The point defect Zn(Si) in 3C-carborundum (total magnetic moment 1 μB for q = -1 and 0 μB for q = -2) was studied in HSE06 (remark: such values missed their lab check), where its Franck–Condon shift dFC in charge state -1, from the geometry of charge state -2 equals 0.34 eV, its dimensionless Huang–Rhys coupling constant S for the defect relaxing in charge state -1 from its charge -2 geometry equals 6.4, its ħΩ (charge -1, -1/-2 configuration coordinate) equals 46 meV, its Franck–Condon shift dFC in charge state -2, from the geometry of charge state -1 equals 0.41 eV, its dimensionless Huang–Rhys coupling constant S for the defect relaxing in charge state -2 from its charge -1 geometry equals 6.8 and its ħΩ (charge -2, -1/-2 configuration coordinate) equals 53 meV.

Va(Al)–Va(N) in wurtzite aluminium nitride (total spin moment of 1 μB in the +3 charge state and 0 μB in the +2 charge state, with a metastable structure in the +2 charge state) was studied in HSE06 (remark: the spin is unsure; may be a broken-symmetry spin state; such values missed their lab check), where its Franck–Condon shift dFC in charge state +3, from the geometry of charge state +2 equals 0.77 eV, its dimensionless Huang–Rhys coupling constant S for the defect relaxing in charge state +3 from its charge +2 geometry equals 13, its ħΩ (charge +3, +3/+2 configuration coordinate) equals 51 meV, its Franck–Condon shift dFC in charge state +2, from the geometry of charge state +3 equals 0.62 eV, its dimensionless Huang–Rhys coupling constant S for the defect relaxing in charge state +2 from its charge +3 geometry equals 10 and its ħΩ (charge +2, +3/+2 configuration coordinate) equals 50 meV.